Task: estimate the HLE17 result for Te at the Se position (TeSe) (site 1 of 2) in a sheet of ordered GeS$_{0.25}$Se$_{0.75}$ (16.7% Te).
Answer: conduction band minimum below the vacuum level 4.13 eV

Q: What does HSE06 give for P at the O position (PO) in antiperovskite Ba$_{3}$SnO in Pm$\bar{3}$m (1 in 8) (remark: doubtful)?
A: The ΔE$_{sub}$ is 4.46 eV.